| crystal | space group | method | E_f [eV per atom] |
|---|---|---|---|
| monoclinic WTa3S3Se5 | No. 6 | vdW-DF | -0.92 |